formula  space group  functional  result
TiNb5Sn2  P-4m2  r2SCAN meta-GGA  average spin moment per Ti atom including induced moments 1.18 μ_B
Ga$_{5}$CoMg  P4/mmm  r2SCAN meta-GGA  volume 16 A^3/atom